DFT results

compound, symmetry, method, heat of formation [eV atom⁻¹]
Nd6P4Te, #63, r²SCAN, -1.6
NbNiB, Cmcm, r²SCAN, -0.6